Simulation summary

compound & symmetry & functional & calculated lowest direct band-gap energy E$_{dir}$ [eV] \\
\hline
Hf2Sn3S4Se6 & P3m1 & GW (G0W0 from r2SCAN) & 1.851 \\